Computed values

Calculations on the reaction O-AlMe(OiPr)* + NH3 → O-AlMe(NH2)* + iPrOH (co-reactant's ligand exchange; following O-H* + AlMe2(OiPr) → O-AlMe(OiPr)* + CH4; the grafted Al is bonded to one O and one OH of the surface) on α-cristobalite SiO2(101) with 4.9 single silanols per nm² (1.63 nm² cell) with transition-state theory on HSE06-D3(BJ)//r2SCAN+rVV10 (remark: r2SCAN+rVV10 missed its lab check on barriers) yield a log_10 r for barrier crossing from the gas phase (r in s⁻¹ per unoccupied site, p = 1 Torr, T = 200 °C) of 4.3, a log_10 r for barrier crossing from the gas phase (r in s⁻¹ per unoccupied site, p = 1 Torr, T = 300 °C) of 3.9, a log_10 r for barrier crossing from the gas phase (r in s⁻¹ per unoccupied site, p = 1 Torr, T = 400 °C) of 3.7, a base-10 log of the elementary-step rate constant, in s⁻¹, from the adsorbed initial state at 100 °C of 4.4, a base-10 log of the elementary-step rate constant, in s⁻¹, from the adsorbed initial state at 200 °C of 5.9 and a base-10 log of the elementary-step rate constant, in s⁻¹, from the adsorbed initial state at 300 °C of 6.9.